Calculated properties

Calculations on Fe_{Mo} in tetragonal Mo₂Nb₃ in I4/mmm (1 in 10) with HSE06 yield a density of electronic states g(E) within roughly 0.4 eV on either side of the Fermi level of 0.587 states/eV per atom.

Calculations on the tetragonal In₂Ir₂La(100) surface in I4/mmm (4.3 Å film) with r2SCAN yield a density of electronic states g(E) within roughly 0.2 eV on either side of the Fermi level of 0.488 states/eV per atom.